First-principles data

- In2NbMoS4 (P-6m2, #187): rev-vdW-DF2 density 5.40 g cm⁻³, density of states at the Fermi level 0.21 per eV per atom